compound & space group & system & theory & remark & result \\
\hline
Cs3LiTi7O16 & P1 & Ba on Cs's site, site 1a at 0.69 0.32 1.02 & HSE06 & further charges may be stable & transition level above valence band (+1/0) 3.86 eV; transition level below conduction band (+1/0) 0.69 eV \\
Mg$_5$Zn$_2$ & C2/c, No. 15 & (20-1) face, MgZn-terminated, with Mg beneath & r2SCAN & - & surface energy 0.77 J/m² \\
rutile MgF$_2$ & - & (100) face, F-terminated, with Mg beneath, from the bulk band edges & r2SCAN & - & ionization potential 10.45 eV \\
Mg$_2$Rh$_5$AlB$_2$ & P4/mbm, No. 127 & neutral V$_{\mathrm{Rh}}$, Rh-rich chemical potentials, position 8j, (x, y, z) = (0.07, 0.21, 0.5) & r2SCAN & - & unrelaxed formation energy 2.72 eV; change of net moment 0.0 μB \\